First-principles data

When Mo3Ru (P21/m, #11) is calculated with r2SCAN meta-GGA, the shortest Mo nearest-neighbour distance is 2.621 Å and the longest center-to-vertex distance in the Mo coordination polyhedron is 3.002 Å.

We ran HSE06 hybrid DFT on Cs4KCuO2Se (P4/mmm) and found that its formation energy from the elements is -1.1 eV per atom.